{"compound": "amorphous In-Ga-Zn oxide (In:Ga:Zn = 1:4:1)", "system": "O atom (bonded to 1 In and 2 Ga; 3.18 Å from the defect) at an O vacancy (charge +2; the missing O was bonded to 3 In and 1 Ga; nearest metals In at 2.4 Å, In at 2.5 Å, In at 2.5 Å, Ga at 2.5 Å and Ga at 3.2 Å)", "method": "r2SCAN", "remark": "not checked against measurements; a learned potential made the glass; includes a lasting rearrangement of the glass; without the cell's charged background, about 0.2 eV higher per unit of positive charge; with the core hole its sign may differ", "O 1s binding energy shift in the initial-state approximation, relative to the O mean in the pristine film [eV]": -0.06, "initial-state O 1s core-level shift (CLS) from the same atom's binding energy in the pristine structure [eV]": 0.17}
{"compound": "InGaZnO4 (amorphous, quench rate = 270 K/ps)", "system": "O atom (bonded to 1 In, 1 Ga and 2 Zn; 3.82 Å from the defect) at interstitial H (charge +1; as a hydroxyl; nearest metals Ga at 2.4 Å, Zn at 2.5 Å, Ga at 3.2 Å, Ga at 3.3 Å and In at 3.4 Å)", "method": "r2SCAN", "remark": "not checked against measurements; a learned potential made the glass; without the cell's charged background, about 0.2 eV higher per unit of positive charge; with the core hole its sign may differ", "O 1s binding energy shift in the initial-state approximation, relative to the O mean in the pristine film [eV]": 0.20, "initial-state O 1s core-level shift (CLS) from the same atom's binding energy in the pristine structure [eV]": -0.01}
{"compound": "amorphous indium-gallium oxide (1:1 In:Ga)", "system": "O atom (bonded to 2 In and 1 Ga; 2.86 Å from the defect) at an O vacancy (charge 0; the missing O was bonded to 2 In and 2 Ga; nearest metals Ga at 1.3 Å, In at 1.9 Å, In at 2.2 Å, Ga at 2.6 Å and Ga at 3.6 Å)", "method": "r2SCAN", "remark": "not checked against measurements; a learned potential made the glass; with the core hole its sign may differ", "O 1s binding energy shift in the initial-state approximation, relative to the O mean in the pristine film [eV]": -0.31, "initial-state O 1s core-level shift (CLS) from the same atom's binding energy in the pristine structure [eV]": -0.01}
{"compound": "amorphous indium-gallium oxide (2:1 In:Ga)", "system": "O atom (bonded to 3 In; 3.12 Å from the defect) at an O vacancy (charge +2; the missing O was bonded to 2 In and 1 Ga; nearest metals Ga at 2.6 Å, In at 2.6 Å, In at 2.8 Å, In at 3.2 Å and In at 3.4 Å)", "method": "r2SCAN", "remark": "not checked against measurements; a learned potential made the glass; includes a lasting rearrangement of the glass; without the cell's charged background, about 0.2 eV higher per unit of positive charge; with the core hole its sign may differ", "O 1s binding energy shift in the initial-state approximation, relative to the O mean in the pristine film [eV]": -0.01, "initial-state O 1s core-level shift (CLS) from the same atom's binding energy in the pristine structure [eV]": 0.29}